Calculated properties

Task: estimate the transition-state theory on r2SCAN+rVV10 result for the reaction Ru(EtCp)2 → C14H17Ru* + H* (by C-H scission; Ru(EtCp)2 = bis(ethylcyclopentadienyl)ruthenium) at a full inhibitor layer of hexamethyldisilazane (bound by SiMe3(NHSiMe3) → Si2C6H18N* + ½ H2; 1.9 per nm²), less one molecule per cell, on bare Ru(0001) (1.57 nm² cell, gas at 10 Pa) (remark: not checked against measurements; a higher saddle may lie on the way; other bonds change too; with estimated vibrations).
Answer: log10 of the reverse rate constant in s⁻¹ at 250 °C 6.0 and log10 of the probability of reaction per gas-surface collision at 250 °C 0.0

Task: estimate the DFT-r2SCAN result for an O atom (bonded to 1 Ga and 2 Zn; 2.66 Å from the defect) at interstitial H (charge -1; as H on metal; nearest metals Zn at 1.7 Å, Zn at 1.7 Å, Ga at 2.6 Å, Zn at 2.7 Å and Ga at 3.0 Å) in a-In–Ga–Zn–O with cation ratio In:Ga:Zn = 1:3:6 (remark: not checked against measurements; a learned potential made the glass; usually not the lowest form at this charge; without the cell's charged background, about 0.2 eV higher per unit of positive charge; with the core hole its sign may differ).
Answer: initial-state O 1s binding energy relative to the average for oxygen in the defect-free film -0.47 eV and O 1s binding energy shift in the initial-state approximation, relative to the same atom without the defect -0.35 eV